DFT results

r2SCAN with a full core hole predicts that an O atom (neighbours Ga at 1.87 Å (which has 5 O), Ga at 1.88 Å (5 O), In at 2.35 Å (6 O)) in amorphous In-Ga mixed oxide with a molar In-to-Ga ratio of 3:1 (defect-free, quenched sample 1, 1 eV broadening, energy scale calibrated to ZnO's measured peak) (remark: not checked against measurements; a learned potential made the glass) has a peak cross-section of the O K-edge absorption (1st of 4 peaks) of 1.05 Mb, a peak cross-section of the O K-edge absorption (2nd of 4 peaks) of 0.74 Mb, a peak cross-section of the O K-edge absorption (3rd of 4 peaks) of 0.62 Mb and a peak cross-section of the O K-edge absorption (4th of 4 peaks) of 0.55 Mb.
r2SCAN with a full core hole predicts that an O atom (of a hydroxyl; neighbours Zn at 2.00 Å (which has 4 O), In at 2.13 Å (6 O), In at 2.22 Å (6 O); H at 1.026 Å; 1.03 Å from the defect) at interstitial H (charge +1; as a hydroxyl; nearest metals Zn at 2.2 Å, Zn at 2.6 Å, In at 2.6 Å, In at 2.7 Å and In at 2.8 Å) in amorphous In-Ga-Zn oxide (In:Ga:Zn = 4:2:3) (1 eV broadening, energy scale calibrated to ZnO's measured peak) (remark: not checked against measurements; a learned potential made the glass) has a peak cross-section of the O K-edge absorption (the only peak) of 1.32 Mb.